[DFT-r2SCAN] HfZrPd2Ag2In2 in P-4m2: colour CIELAB (L*) = 70, colour CIELAB (a*) = 4, colour CIELAB (b*) = 1, colour CIELAB (C*) = 4
[DFT-r2SCAN] Zr2Ti3Sn4 intermetallic in P2_1/c: states at the Fermi level per eV per atom of its element (Zr 4d) = 0.82, states at the Fermi level per eV per atom of its element (Ti 3d) = 1.30, states at the Fermi level per eV per atom of its element (Sn 5s) = 0.008, states at the Fermi level per eV per atom of its element (Sn 5p) = 0.10
[DFT-r2SCAN] Pt12AgIn3 in P4/mmm: colour CIELAB (L*) = 85, colour CIELAB (a*) = -1, colour CIELAB (b*) = 6, colour CIELAB (C*) = 6
[DFT-r2SCAN] hafnium nickel silicide (Hf2NiSi2) in C2/m: field gradient Vzz (Ni) = 2.25 ×10²¹ V/m², field gradient's asymmetry (Ni) = 0.25, quadrupole coupling size (Ni) = 8.80 MHz, highest NQR line (Ni) = 4.44 MHz
[r2SCAN+SOC] TaVCo intermetallic in Imma: orbital moments (spins along b, Co) = 0.063 μB, orbital moments (spins along c, Co) = 0.059 μB
[DFT-r2SCAN] CaLa2Cu intermetallic in P4/mmm: colour CIELAB (L*) = 81, colour CIELAB (a*) = 1, colour CIELAB (b*) = 6, colour CIELAB (C*) = 6
[r2SCAN+rVV10] lithium cadmium indium bromide (LiCdInBr4) in P2_1/m: field gradient Vzz (In) = -2.43 ×10²¹ V/m², field gradient's asymmetry (In) = 0.14, quadrupole coupling size (In) = 45.4 MHz, highest NQR line (In) = 7.56 MHz
[r2SCAN+U+rVV10] MnScCl5 in C2/c: formation energy = -2.00 eV per atom
[DFT-r2SCAN] strontium calcium zinc silicide (SrCaZnSi3) in Fmmm: elastic constant (C11) = 161 GPa, elastic constant (C12) = 24.0 GPa, elastic constant (C13) = 50.3 GPa, elastic constant (C22) = 94.7 GPa, elastic constant (C23) = 22.2 GPa, elastic constant (C33) = 160 GPa
[DFT-r2SCAN] FeRhCu2 intermetallic in I-4m2: states at the Fermi level per eV per atom of its element (Fe 3d) = 0.74, states at the Fermi level per eV per atom of its element (Rh 4d) = 0.49, states at the Fermi level per eV per atom of its element (Cu 3d) = 0.12
[DFT-r2SCAN] Zr2RuAg intermetallic in P4/mmm: nearest neighbours (Zr–Ru) = 2.81 Å, nearest neighbours (Zr–Ag) = 3.01 Å
[r2SCAN+rVV10] C16H19NO4 in P2_1: volume = 8.9 Å³ per atom